Calculations on Ag3CuSn2 (Amm2, orthorhombic) with r2SCAN yield an electronic density of states near the Fermi level (within about 0.2 eV) of 0.276 states/eV per atom.
With r2SCAN, we obtain for Pt2Pd8MgInGe2 (I4/mmm, tetragonal) (ε_biax = +3.6% in the (001) plane) an average volume per atom of 16.4 A^3/atom.
Calculations on ordered In0.625Ga0.375Se (Pm, monoclinic) with HSE06 yield a computed band gap of 1.15 eV.
With MACE-MPA-0 (machine-learned potential), we obtain for Ir2Ni (Cmmm, orthorhombic) an average volume per atom of 13.5 A^3/atom.